Simulation summary

DD-RSH-CAM gives Gd on Zn's site in ZnTe (F-43m) (remark: this method missed its lab check on levels) a FWHM at 300 K of the luminescence from hole capture by a centre of charge 0 of 0.31 eV.
hybrid DFT (HSE06) predicts that a substitutional Cu impurity at the Mg site in ordered Mg0.125Zn0.875Se (No. 216) (alloy with ordered site occupancies) (remark: this method missed its lab check on levels) has a PL band width W(300 K) for electron capture by the 0 state of 0.25 eV.
hybrid DFT (HSE06) predicts that a substitutional Ru impurity at the Pb site in B1 PbS (remark: this method missed its lab check on levels) has a FWHM at 300 K of the luminescence from hole capture by a centre of charge 0 of 0.25 eV.
DD-RSH-CAM gives a substitutional N impurity at the O site in rhombohedral perovskite LaAlO3 (remark: this method missed its lab check on levels) a PL band width W(300 K) for electron capture by the 0 state of 0.69 eV.
hybrid DFT (HSE06) gives a substitutional Cd impurity at the Al site in YAl3N4 (No. 8) (ordered-alloy cell, site 2a, N coordination number 4, mean interatomic distance to these N atoms 1.96 Å) (remark: not checked against measurements) a PL band width W(300 K) for electron capture by the 0 state of 0.48 eV.
hybrid DFT (HSE06) predicts that Pt at an interstitial site in zinc blende GaP (remark: a lower state may be missing; this method missed its lab check on levels) has a PL band width W(300 K) for electron capture by the +1 state of 0.28 eV.